DFT results

| Compound | Space group | System | Theory | Theoretical direct gap Eg,dir [eV] |
|---|---|---|---|---|
| RbCsH2Cl4(100) surface | No. 97 | thickness t = 14.3 Å | HSE06 | 6.363 |
| PbCaBa | No. 129 | - | HISS | 0.810 |
| VLiRb2S4(010) surface | No. 70 | thickness t = 6.5 Å | PBEsol | 1.746 |
| Cs2PbCl6 | P-3m1 | (10-10) surface, 12.6 Å film | N12 | 1.665 |